Calculated properties

| crystal | space group | system | functional | result |
|---|---|---|---|---|
| monoclinic Mo3Ta | P2/m | - | DFT-PBEsol | average nearest-neighbor distance at the 8-coordinate Ta site 2.746 Å |
| GaAl2P3 | Cmc21 | Cmc21 order with 33% unlike pairs | DFT-PBE | configurational energy (Cm ordering taken as zero) -0.505 meV per atom |
| tetragonal AlGeO8SiTa | I-4m2 | - | DFT (r2SCAN) | formation energy from the elements -2.71 eV/atom |
| tetragonal C2MoZr | P4/mmm | - | DFT (r2SCAN) | formation energy from the elements -0.45 eV/atom |